Simulation summary

| compound | space group | theory | lowest optical phonon frequency at Γ (imaginary shown as negative) [cm-1] |
|---|---|---|---|
| Ga2NP | P3m1, trigonal | GGA-PBEsol | 89.16 |